- WTiO4 (Pmc21), (110) surface, 3.6 Å film: PBEsol EA 4.47 eV
- MgZnS2 (Pnma), (001)-oriented surface, 13.7-Å-thick slab: HISS EA 2.91 eV
- Te2As2Se (R-3m), atomically thin sheet, 1-layer: LAK EA 3.80 eV
- Sc4S5Se (C2/m), (010)-oriented surface, 3.7-Å-thick slab: rev-vdW-DF2 EA 4.65 eV
- In5AlAs6 (P31m), (10-10)-oriented surface, 19.1-Å-thick slab: HSE06 EA 4.04 eV
- Cs2TeI4 (I4/mmm), (101)-oriented surface, 19.3-Å-thick slab: TASK EA 2.69 eV
- CaZnSbH (R-3m), (11-20)-oriented surface, 4.3-Å-thick slab: HSE06 EA 2.73 eV
- RbHgBiBr6 (P312), (11-20)-oriented surface, 3.7-Å-thick slab: r2SCAN EA 3.48 eV
- Na2SrO2 (P-3m1), (11-20) surface, 5.6 Å film: HISS+SOC EA 1.40 eV
- BaSn5Te6 (C2/m), (010)-oriented surface, 13.6-Å-thick slab: r2SCAN EA 4.29 eV
- SrCoSeO6 (P312), (11-20)-oriented surface, 4.9-Å-thick slab: r2SCAN+rVV10 EA 5.66 eV
- Cs3K2AuAs2 (R-3m), (11-20)-oriented surface, 11.9-Å-thick slab: r2SCAN EA 1.53 eV
- KLi2SbSe4 (I-42m), (100)-oriented surface, 3.5-Å-thick slab: LDA EA 3.88 eV
- CaZrV2O8 (I-4m2), (100)-oriented surface, 10.5-Å-thick slab: r2SCAN EA 4.83 eV
- Rb2OsF6 (Fm-3m), (111) surface, 14.9 Å film: HSE06 (remark: doubtful) EA 3.12 eV
- AgZn2GaS4 (I-42m), (100) surface, 13.7 Å film: r2SCAN EA 4.65 eV
- TiPtO4 (I41md), (110) surface, 13.8 Å film: PBEsol EA 6.54 eV
- InAl2As2Sb (I-4m2), (100)-oriented surface, 4.2-Å-thick slab: PBEsol EA 3.72 eV
- KO (Cmce), (110) surface, 4.8 Å film: SCAN+rVV10 EA 0.65 eV
- Bi3InS6 (P21/m), (010)-oriented surface, 4.0-Å-thick slab: HSEsol EA 3.98 eV
- La2GaN3 (C2/c), (001)-oriented surface, 5.9-Å-thick slab: LDA EA 2.73 eV
- wolframite-type ScTaO4, (110)-oriented surface, 11.0-Å-thick slab: HSE03 EA 2.67 eV
- Mg2BrI3 (Pm), atomically thin sheet, 1-layer: HSE06+D3 EA 2.37 eV
- BiTeS (C2/m), (001)-oriented surface, 5.6-Å-thick slab: HSE06 EA 3.22 eV